Computed values

Calculations on RuPtCuAl3 (space group Amm2) with BLYP yield a calculated bandgap energy of 0.00 eV.

With WC, we obtain for ordered In0.25Ga0.25Al0.5Sb (space group C2/m) a calculated bandgap energy of 0.00 eV.

Calculations on ScIn2Al (space group P4/mmm) with DFT-PBEsol yield a ρ0λ within the basal plane of 11.39 10⁻¹⁶ Ω m², a ρ0 × λ (∥ c) of 13.13 10⁻¹⁶ Ω m², a Poisson's ratio (Voigt–Reuss–Hill average) of 0.277, a polycrystalline longitudinal elastic wave velocity vl of 4.482 km s⁻¹, an isotropic aggregate VS of 2.489 km s⁻¹ and a Debye temperature derived from elastic moduli of 302.8 K.

With PET-OMat-S (machine-learned potential), we obtain for Al5N2P2As (space group R3m) an elastic constant C44 of 37.61 GPa, a Poisson's ratio (Voigt–Reuss–Hill average) of 0.312, a Vickers hardness HV from an empirical formula of 6.201 GPa, a polycrystalline longitudinal elastic wave velocity vl of 7.120 km s⁻¹, an isotropic aggregate VS of 3.725 km s⁻¹ and a Debye temperature derived from elastic moduli of 484.2 K.